Calculated properties

TeO2 (space group Ima2), under +3% shear between [001] and [100]
functional: CHGNet 0.3.0 (machine-learned potential)
E_strain: -0.333 meV per atom
τ_shear: -0.064 GPa

intermetallic Sc6Cu4AlIn (space group Fmmm)
functional: PBEsol
remark: doubtful: it relaxed to a cell whose proportions differ from the given one's by over 8%
computed E_gap: 0.00 eV

Ga2ZnSeTe3 (space group C2)
functional: HSE06
enthalpy of formation: -0.56 eV/atom

Ag2Cs4AsSb (space group Amm2)
functional: TASK
computed minimum vertical band gap: 2.046 eV

niobium vanadium selenide NbVSe4 (space group Pm)
functional: LDA
net magnetization: 0.13 μB/atom

gadolinium nickel aluminum silicide Gd2NiAl4Si2 (space group I4/mmm)
functional: MS-B86bl
N(E) within ~0.2 eV of E_F: 0.356 states/eV per atom
spin polarization near E_F: -13.19 %
largest single-site spin moment (m_max): 6.908 μB

Gd2CuO4 (space group I4/mmm)
functional: PBEsol
unit-cell parameter a: 3.858 Å
c-axis lattice parameter: 11.78 Å
ρ: 8.370 g/cm³
nearest-neighbor distance averaged over all atoms: 2.118 Å
min. O–1NN distance: 1.929 Å
longest O–neighbour distance in the first coordination sphere: 2.260 Å
lab value: a = 3.89, c = 11.85 Å (tetragonal)

Hg2Pt2Ga (space group Immm)
functional: r2SCAN
unit-cell parameter a: 3.990 Å
lattice constant b: 5.591 Å
c-axis lattice parameter: 8.492 Å
ρ: 15.10 g/cm³
nearest-neighbor distance averaged over all atoms: 2.652 Å
shortest distance between platinum and a neighbouring atom: 2.471 Å

intermetallic Nb5Ru (space group P4/mmm), biaxially strained by +1% in the (001) plane
functional: MACE-MPA-0 (machine-learned potential)
E_strain: 3.994 meV per atom
average in-plane normal stress (+ tensile, − compressive): 3.630 GPa

intermetallic Fe2Pd5Ni3 (space group C2/m)
functional: PBEsol
cell volume per atom: 12.9 Å³ per atom

AuGaTe2 (space group I-42d)
functional: LDA
incompressibility: 61 GPa

intermetallic NiAgRu6 (space group P2/m)
functional: PBEsol
remark: without LO-TO splitting
top zone-centre optical mode: 249 cm⁻¹

FePd6Sb (space group P4/mmm), -1.5% biaxial strain in the (001) plane
functional: LDA
net magnetization: 0.55 μB/atom

Rb2TeBr2Cl2I2 (space group C2/m), -4.5% uniaxial strain along [010]
functional: GLLB-SC
remark: doubtful
conduction-band effective mass: 0.59 m0

NbTaGe (space group I4/mmm)
functional: HSE12s
cell volume per atom: 17.1 Å³ per atom

SnPb5SeTe5 (space group Cm)
functional: r2SCAN
enthalpy of formation: -0.49 eV/atom